Computed values

Sc5N4 (space group R-3m), (10-17) surface; DFT (r2SCAN); surface energy 1.51 J/m2
Ti5ZnGa3 (space group P63/mcm), (10-10) surface; DFT (r2SCAN); surface energy 1.82 J/m2
lanthanum iridium selenide La₅IrSe₄ (space group I4/mmm), (110) surface plane; DFT (r2SCAN); surface energy 0.60 J/m2
SeF₆(011̄5) (space group R3̄); r2SCAN+rVV10; surface energy 0.11 J/m2
magnesium niobium oxide Mg₃Nb₆O₁₁ (space group P3̄m1), (011̄2) surface plane; DFT (r2SCAN); surface energy 1.76 J/m2
AgInTe2 (space group I-42d), (100) surface; DFT (r2SCAN) (remark: perhaps lowered by a distortion); surface energy 0.37 J/m2
NaCl-type ZnS(311); DFT (r2SCAN) (remark: perhaps lowered by a distortion); surface energy 0.67 J/m2
niobium germanide Nb₃Ge₂ (space group P4/mbm), (221) surface plane; DFT-PBEsol; surface energy 1.93 J/m2
silver zinc gallium sulfide AgZnGaS₃ (space group I4̄2d), (001) surface plane; DFT (r2SCAN); surface energy 0.59 J/m2
mercury indium aluminum sulfide HgInAlS₄ (space group I4̄), (101) surface plane; r2SCAN+rVV10 (remark: may be polar); surface energy 0.56 J/m2
Y-Mg-Zn compound YMgZn (space group P6̄2m), (112̄1) surface plane; DFT (r2SCAN); surface energy 1.13 J/m2
Li3DyPd8Sn4 (space group Pm-3m), (111) surface; DFT (r2SCAN); surface energy 1.01 J/m2